{"compound": "heavily doped GaP (F-43m) with 3.12% substitution of Ga by Sn ([Sn] = 7.7×10²⁰ cm⁻³)", "system": "without spin-orbit coupling, periodic arrangement of neutral dopant atoms, undoped bulk r2SCAN cell dimensions", "method": "r²SCAN", "remark": "not checked against measurements", "L-valley energy relative to the conduction band minimum in the undoped host [eV]": 0.184, "doping-induced change in the conduction valley offset E_L − E_c [eV]": 0.013, "E_c(Γ) − E_CBM in the undoped host [eV]": 0.486, "dopant-induced change in the offset of the zone-center conduction valley from the band edge [eV]": 0.005}
{"compound": "heavily doped GaAs (F-43m) with 3.12% substitution of As by Sn ([Sn] = 6.9×10²⁰ cm⁻³)", "system": "without spin-orbit coupling, periodic arrangement of neutral dopant atoms, undoped bulk r2SCAN cell dimensions", "method": "r²SCAN", "remark": "not checked against measurements", "L-valley energy relative to the conduction band minimum in the undoped host [eV]": 0.409, "doping-induced change in the conduction valley offset E_L − E_c [eV]": -0.010}
{"compound": "heavily doped AlSb (F-43m) with 3.12% substitution of Al by Be ([Be] = 5.4×10²⁰ cm⁻³)", "system": "ordered neutral dopants, r2SCAN+rVV10 lattice parameters of the pristine host, spin-orbit coupling neglected", "method": "LAK on r2SCAN geometries", "remark": "not checked against measurements", "L-valley energy relative to the conduction band minimum in the undoped host [eV]": 0.216, "doping-induced change in the conduction valley offset E_L − E_c [eV]": -0.006, "E_c(Γ) − E_CBM in the undoped host [eV]": 0.706, "dopant-induced change in the offset of the zone-center conduction valley from the band edge [eV]": -0.014}
{"compound": "SiGe (F-43m) with a substitutional manganese concentration of 1.5×10²¹ cm⁻³ (6.25% of the silicon sublattice)", "system": "ordered alloy, neutral dopants in a periodic supercell, undoped r2SCAN lattice parameters, without SOC", "method": "r²SCAN", "remark": "not checked against measurements; its carriers are neither clearly free nor bound", "L-valley energy relative to the conduction band minimum in the undoped host [eV]": 0.421}
{"compound": "heavily doped GaSb (F-43m) with 3.12% substitution of Sb by S ([S] = 5.5×10²⁰ cm⁻³)", "system": "ordered neutral dopants, r2SCAN+rVV10 lattice parameters of the pristine host, spin-orbit coupling neglected", "method": "LAK on r2SCAN geometries", "remark": "not checked against measurements", "L-valley energy relative to the conduction band minimum in the undoped host [eV]": 0.126, "doping-induced change in the conduction valley offset E_L − E_c [eV]": 0.084, "conduction valley offset ΔE_Δ from the band edge at k/k_X = 0.81 in the undoped crystal [eV]": 0.455, "doping-induced change in the Δ-valley energy (k = 0.81 ΓX) relative to the conduction band edge [eV]": 0.151}
{"compound": "AlSb (F-43m) with Si on 6.25% of the Sb sites (1.1×10²¹ cm⁻³)", "system": "periodic array of neutral dopants, at the undoped r2SCAN+rVV10 lattice, no spin-orbit coupling", "method": "TASK on r2SCAN geometries", "remark": "not checked against measurements", "L-valley energy relative to the conduction band minimum in the undoped host [eV]": 0.373, "doping-induced change in the conduction valley offset E_L − E_c [eV]": 0.006, "E_c(Γ) − E_CBM in the undoped host [eV]": 0.956, "dopant-induced change in the offset of the zone-center conduction valley from the band edge [eV]": 0.008}
{"compound": "GaSb (F-43m) with a substitutional beryllium concentration of 1.1×10²¹ cm⁻³ (6.25% of the gallium sublattice)", "system": "ordered neutral dopants, r2SCAN+rVV10 lattice parameters of the pristine host, spin-orbit coupling neglected", "method": "TASK on r2SCAN geometries", "remark": "not checked against measurements", "L-valley energy relative to the conduction band minimum in the undoped host [eV]": 0.225, "doping-induced change in the conduction valley offset E_L − E_c [eV]": -0.084, "conduction valley offset ΔE_Δ from the band edge at k/k_X = 0.81 in the undoped crystal [eV]": 0.683, "doping-induced change in the Δ-valley energy (k = 0.81 ΓX) relative to the conduction band edge [eV]": -0.130}
{"compound": "heavily doped SiGe (F-43m) with 1.56% substitution of Ge by O ([O] = 3.7×10²⁰ cm⁻³)", "system": "ordered alloy, periodic array of neutral dopants, at the undoped r2SCAN lattice, site symmetry mm2, no spin-orbit coupling", "method": "r²SCAN", "remark": "not checked against measurements", "L-valley energy relative to the conduction band minimum in the undoped host [eV]": 0.421, "doping-induced change in the conduction valley offset E_L − E_c [eV]": 0.023}